[r2SCAN] CoSr₂Ge (R3m, rhombohedral), +2% uniaxial strain along [0001], other dimensions held: theoretical band gap = 0.00 eV
[vdW-DF-C09] Mn₃ReHf₂ (R3̄m, rhombohedral): theoretical band gap = 0.00 eV
[HSE06] Cd4PbTe5 (R-3m): theoretical band gap = 0.00 eV
[LC-ωPBE] Al₂Ga₂PAs₃ (P3m1, trigonal), -1% uniaxial strain along [0001]: theoretical band gap = 6.24 eV